Ga₈N₃P₃Sb₂ in Pm, point defect V_Ga× (site 2 of 8), supercell size: 32 atoms, reference: pure elements | hybrid DFT (HSE06) (remark: doubtful: it includes the strain energy of another functional's geometry) | defect formation energy: 2.48 eV
Ba₃Ru₂ZnO₉ in P3̄m1, point defect V_Ru×, supercell size: 30 atoms, reference: pure elements | WC (remark: doubtful: it includes the strain energy of another functional's geometry) | defect formation energy: 6.28 eV
HfNbTi₂O₈ in Pmm2, point defect V_Ti× (site 2 of 2), supercell size: 24 atoms, reference: pure elements | hybrid DFT (HSE06) (remark: doubtful: it includes the strain energy of another functional's geometry) | defect formation energy: 9.31 eV
Sc3ZrO in Pm-3m, neutral Sc vacancy, 40-atom cell, from the pure elements | DFT (PBEsol) | defect formation energy: 2.75 eV
Ca₆Zn₅Sn in Immm, point defect Cᵢ×, supercell size: 24 atoms, reference: pure elements | PET-MAD-S 1.6 (machine-learned potential) | defect formation energy: 0.97 eV
HfTiCo₂Cu₂Al₂ in P4̄m2, point defect Al_Cu×, supercell size: 32 atoms, reference: pure elements | PET-OMAD-S (machine-learned potential) | defect formation energy: 0.02 eV
Ca₂MnPd₉ in P4/mmm, point defect V_Pd× (site 2 of 4), supercell size: 24 atoms, reference: pure elements | DFT (PBEsol) | defect formation energy: 0.97 eV
Hf₆TiC₅N₂ in Cm, point defect V_C× (site 1 of 5), supercell size: 42 atoms, reference: pure elements | hybrid DFT (HSE06) (remark: doubtful: it includes the strain energy of another functional's geometry) | defect formation energy: 1.36 eV